{"formula": "gaseous ZrI4", "case": "name: zirconium tetraiodide", "xc": "r2SCAN-D4//ωB97X-D3(BJ)", "remark": "not checked against measurements", "adiabatic ionization energy [eV]": 9.14, "EA (adiabatic) [eV]": 2.01}
{"formula": "gaseous CuCl(OH2)", "case": "name: aquachlorocopper", "xc": "ωB97M-V//ωB97X-D3(BJ)", "remark": "not checked against measurements; the double hybrid and the other functionals disagree", "adiabatic ionization energy [eV]": 9.03}
{"formula": "gaseous MnI2", "case": "name: manganese diiodide", "xc": "ωB97M-V//ωB97X-D3(BJ)", "remark": "not checked against measurements; spin-contaminated", "adiabatic ionization energy [eV]": 9.49}
{"formula": "gaseous AsH2I", "case": "name: iodoarsine", "xc": "CCSD(T)//ωB97X-D3(BJ)", "remark": "not checked against measurements; the ion may have a lower form", "adiabatic ionization energy [eV]": 9.30}